{"formula": "Ba₂Cu₃P₄", "sg": "Ibam, #72", "xc": "r2SCAN", "compression modulus [GPa]": 74}
{"formula": "KEuFeO3", "sg": "Cmcm", "xc": "r²SCAN+U", "calculated bandgap energy [eV]": 0.00}
{"formula": "BiRuV", "sg": "P4/nmm, #129", "xc": "r²SCAN+rVV10", "bare conduction-electron plasma energy E_p [eV]": 3.44, "minimum unscreened plasma energy over polarizations [eV]": 2.06, "lowest plasmon excitation energy [eV]": 14.74, "solar absorptance at zero transmittance [%]": 41, "visible light transmission (VLT) through a 10 nm film [%]": 15, "spectral extent of optical hyperbolicity [eV]": 0.00}
{"formula": "IrNbPtRh", "sg": "Pmmm, #47", "xc": "r2SCAN", "compression modulus [GPa]": 297}
{"formula": "Br₆CdI₂Tl₆", "sg": "Fm-3m, #225", "xc": "r²SCAN+rVV10", "normalized first moment of the occupied I 5p projected density of states about the VBM [eV]": -1.94, "Br 4p orbital occupancy per atom": 5.5, "normalized first moment of the occupied Br 4p projected density of states about the VBM [eV]": -1.99}
{"formula": "Br₆HgOs", "sg": "C2/c, #15", "xc": "r²SCAN+rVV10 shifted to the HSE06 gap", "index of refraction along b at a wavelength of 589 nm": 3.05, "real part of the refractive index at 589 nm with the electric field 9° off the a axis": 3.06, "index of refraction at 589 nm almost perpendicular to the ab-plane": 3.48}
{"formula": "Au₂Bi₄Pt", "sg": "Cmmm, #65", "xc": "r²SCAN+rVV10", "volume-normalised absorption cross-section of a small spherical particle in water over 400–700 nm [μm²/μm³]": 16, "volume-normalised absorption cross-section of a small spherical particle in water over 700–1350 nm [μm²/μm³]": 4.8}
{"formula": "InPtTi₄", "sg": "C2/m, #12", "xc": "r2SCAN", "ε_2^inter(3 eV)": 15, "ε_2^inter(5 eV)": 9.2}
{"formula": "ordered LaGa₀.₁₂₅Al₀.₈₇₅O₃", "sg": "Pm-3m, #221", "xc": "HSE06", "calculated E_g (with SOC) [eV]": 4.83}
{"formula": "AlCs₃O₇Ti₂", "sg": "C2/c, #15", "xc": "r2SCAN", "minimum Ti–O interatomic distance [Å]": 1.73, "minimum Al–O interatomic distance [Å]": 1.76, "minimum Cs–O interatomic distance [Å]": 2.96}
{"formula": "Cu₂I₂SZn", "sg": "Cmc2₁, #36", "xc": "r²SCAN+rVV10", "average volume per atom [Å³ per atom]": 24.2}
{"formula": "Al₉HfY₂", "sg": "P4/mmm, #123", "xc": "r2SCAN", "real relative permittivity (n² − k²) at 633 nm": 5.4, "imaginary permittivity ε″ at 633 nm": 24}